Computed values

Formula & Space group & Functional & Electron mass (along a) [m_e] & Electron mass (along b) [m_e] & Electron mass (normal to the ab plane) [m_e] \\
\hline
K$_{3}$Bi$_{2}$ScSe$_{6}$ & C2/m, no. 12 & r2SCAN+rVV10 & 0.34 & 0.35 & 14 \\